Calculated properties

## SrCaCu2F8 in I-4, neutral H interstitial, 24-atom cell
r²SCAN results
net spin magnetisation per cell: 3 μB
largest on-site spin moment: 0.758 μB

## HfNiP in Pnma, vanadium on the Hf site, substitution level 1/8
N12 results
remark: doubtful: it includes the strain energy of another functional's geometry
energy of substitution: 1.12 eV

## Ag3Cu2 in P4mm, Pt substituting for Cu (site 4 of 4), 1 in 16
rMS-RPBEl results
DOS within ~0.4 eV of E_F: 0.292 states/eV per atom

## Mg4Pt2PdAu in R-3m, (10-10) surface, 3.9 Å slab
BEEF-vdW results
work function φ: 4.02 eV

## Ti2Fe3As2 in R3m, Y_Ti (13-fold site), doped with 7.14% yttrium
HSE06 results
theoretical widest DOS gap near the Fermi level E_F: 1.565 eV
theoretical gap between the highest occupied and lowest unoccupied levels: 0.000 eV

## AgZnTe2, (110) film, about 9 Å thick
PBEsol results
DOS within ~0.2 eV of E_F: 0.630 states/eV per atom

## TiSi3O8 in P3m1
LDA results
remark: doubtful: it includes the strain energy of another functional's geometry
E_form: -3.14 eV per atom

## ordered In0.75Al0.25P0.5As0.5 in Amm2, Ga_In (site 2 of 2), substitution level 1/12
rev-vdW-DF2 results
remark: doubtful: it includes the strain energy of another functional's geometry
energy of substitution: -0.38 eV

## LaPd2O4 in I41/a
r²SCAN results
length of lattice vector a: 5.931 angstrom
lattice parameter c: 10.31 angstrom

## TiW4 in I4/m, (110) surface, 10.0 Å film
mBEEF results
DOS within ~0.2 eV of E_F: 0.904 states/eV per atom

## CuSn2GaO4 in C2/m, (100) surface, 11.3 Å slab
PBEsol results
surface formation energy: 0.31 J/m²

## orthorhombic LaInO3 in Pnma
DD-r2SCANH results
theoretical widest DOS gap near the Fermi level E_F: 5.294 eV
theoretical gap between the highest occupied and lowest unoccupied levels: 5.294 eV

## TiNi4Cu3 in I4/mmm
PET-OMat-S (machine-learned potential) results
E_form: -0.18 eV per atom

## ScNi in Pm-3m
HSE06 results
DOS within ~0.2 eV of E_F: 0.494 states/eV per atom
mean Fermi velocity ⟨v_F⟩: 8.179 10⁵ m/s

## Nb4B2SnAs in P-6m2, (11-20) surface, 5.0 Å slab
PBEsol results
DOS within ~0.2 eV of E_F: 0.562 states/eV per atom

## TiMo5IrAg in Pmm2, Au substituting for Ag, 1 in 4
PBEsol results
energy of substitution: -0.96 eV

## Ti2RuNi2Al5 in P4/mmm, (110) surface, 8.2 Å slab
PBEsol results
surface formation energy: 1.93 J/m²

## Co2AuAgSn4 in C2/m
MACE-MPA-0 (machine-learned potential) results
bulk modulus B_0: 87 GPa

## K5AuO2Te in P4/mmm
PBEsol results
bulk modulus B_0: 25 GPa

## BeZnS2 in Pna21, (100) surface, 9.3 Å slab
HISS results
remark: doubtful: it includes the strain energy of another functional's geometry
surface formation energy: 0.53 J/m²

## Ti3Si4C7 in R3m
HSEsol results
theoretical widest DOS gap near the Fermi level E_F: 1.488 eV
theoretical gap between the highest occupied and lowest unoccupied levels: 1.488 eV

## ordered HfTa0.5Nb0.5Ge in Immm, (001) surface, 22.0 Å slab
PBEsol results
DOS within ~0.2 eV of E_F: 0.607 states/eV per atom

## InCrS3 in Cmc21
r2SCAN+rVV10 results
length of lattice vector a: 3.742 angstrom
unit cell dimension b: 17.88 angstrom
lattice parameter c: 6.149 angstrom
mass per unit volume: 4.247 g/cc
average nearest-neighbor distance ⟨d_NN⟩: 2.427 angstrom
mean interlayer distance: 8.938 angstrom

## Sc3Hf3MnTeSe in P-6
SCAN+rVV10 results
magnetic moment per atom: 0.24 μB/atom

## Pt8CuAg in P4/m
r²SCAN results
E_form: -0.03 eV per atom

## Pt2Al in Pnma
r²SCAN results
theoretical energy band gap: 0.00 eV

## beta-Bi2Ti4O11, vanadium on the Ti site (site 2 of 2), substitution level 1/8
HSE06 results
remark: doubtful
theoretical widest DOS gap near the Fermi level E_F: 2.691 eV
expt.: undoped Bi2Ti4O11 (monoclinic, C2/c): optical gap 3.24 eV (powder, UV-Vis diffuse reflectance)

## Sr4BiP2 in I-42d
SCAN results
DOS within ~0.4 eV of E_F: 0.729 states/eV per atom

## Sc3RhGa2 in P4/mmm
PET-OMAD-S (machine-learned potential) results
mean atomic volume: 17.5 A^3/atom

## TiMoSe2Te2 in P3m1, P_Se (site 4 of 4), substitution level 1/12
r2SCAN+rVV10 results
DOS within ~0.4 eV of E_F: 0.452 states/eV per atom

## Fe5Co in P-3m1
HSE06 results
remark: doubtful: the cells may be in different spin or electronic states, so their differences needn't come from the stated change
DOS within ~0.4 eV of E_F: 0.860 states/eV per atom

## InAlGa2P3As in Pm
HSE06 results
modulus of rigidity (Hill average): 46.30 GPa
Hill-averaged Young's modulus: 116.3 GPa
mixing enthalpy with respect to Pm InGa3P3As and Pm InAl3P3As: -1.071 meV per atom
polycrystalline Poisson's ratio ν (Hill average): 0.256
calculated Vickers hardness (empirical relation): 6.991 GPa
polycrystalline longitudinal sound velocity: 5.800 km/s